Simulation summary

Compound	Symmetry	Theory	m<sub>e</sub>* [m_e]
tetragonal LaScTaNbO<sub>8</sub>	No. 82	GGA-PBE	2.60
triclinic SnSiGe<sub>2</sub>O<sub>8</sub>	No. 2	LDA	0.28